Simulation summary

r2SCAN predicts that tetragonal CaScSb [I4/mmm] has a formation energy per atom of -0.97 eV per atom.

HSE06 gives hexagonal Ti6Si2C [P-62m] (remark: doubtful: it includes the strain energy of another functional's geometry) a formation energy per atom of -0.73 eV per atom.

LDA gives trigonal Pd6BC [P312] (remark: doubtful: it includes the strain energy of another functional's geometry) a formation energy per atom of -0.02 eV per atom.

r²SCAN+rVV10 gives Sn2TiTe6 [P-31m] (remark: doubtful: it includes the strain energy of another functional's geometry) a formation energy per atom of -0.31 eV per atom.

LDA gives tetragonal MgHfSb [P4/nmm] a formation energy per atom of -0.48 eV per atom.

rev-vdW-DF2 predicts that trigonal SiBiTe3 [P-31m] has a formation energy per atom of -0.16 eV per atom.

HSE06 gives monoclinic Hf5TaC6 [C2/m] (remark: doubtful: it includes the strain energy of another functional's geometry) a formation energy per atom of -1.04 eV per atom.

N12 gives monoclinic Ca2Hf3O8 [C2/m] (remark: doubtful: it includes the strain energy of another functional's geometry) a formation energy per atom of -3.36 eV per atom.

HSE06 predicts that trigonal K3Cl2I [P-3m1] has a formation energy per atom of -1.94 eV per atom.

HSE06 gives tetragonal RbLiZnO2 [I-4m2] a formation energy per atom of -1.54 eV per atom.

PBEsol gives orthorhombic Ca3Zn [Pnma] a formation energy per atom of -0.10 eV per atom.

r2SCAN gives AlInGaTe3 [C2/m] a formation energy per atom of -0.29 eV per atom.

PBEsol gives hexagonal Ti6CoGa2 [P-62m] a formation energy per atom of -0.40 eV per atom.

SCAN predicts that rhombohedral SrMgBiI [R-3m] (remark: doubtful: it includes the strain energy of another functional's geometry) has a formation energy per atom of -1.21 eV per atom.

r²SCAN+D3(BJ)-ATM predicts that orthorhombic ZrSc2Pt3Zn3 [Amm2] has a formation energy per atom of -0.95 eV per atom.

r2SCAN predicts that hexagonal ScAgSn [P6_3mc] has a formation energy per atom of -0.51 eV per atom.

r2SCAN predicts that Ga3Al2N2Sb3 [Cm] has a formation energy per atom of -0.07 eV per atom.

r²SCAN+D3(BJ) gives trigonal Hf3NbAl2 [P-3m1] a formation energy per atom of -0.33 eV per atom.

LDA predicts that a sheet of InSbS3 [C2/m] (1 layer) (remark: doubtful: it includes the strain energy of another functional's geometry) has a formation energy per atom of -0.41 eV per atom.

PET-OMAD-S (machine-learned potential) predicts that Ir2Bi2TeS [P21] has a formation energy per atom of -0.21 eV per atom.

revTPSS predicts that tetragonal Ti4Ru2NiPtBi4 [I-4] (remark: doubtful: it includes the strain energy of another functional's geometry) has a formation energy per atom of -0.31 eV per atom.

r2SCAN predicts that monoclinic OsRuFe2P4 [Pm] has a formation energy per atom of -0.43 eV per atom.

GAM gives monoclinic IrPtCo6Ni2 [Pm] a formation energy per atom of 0.05 eV per atom.

rVV10 gives monoclinic Mo2Se3Te [C2/m] a formation energy per atom of -0.48 eV per atom.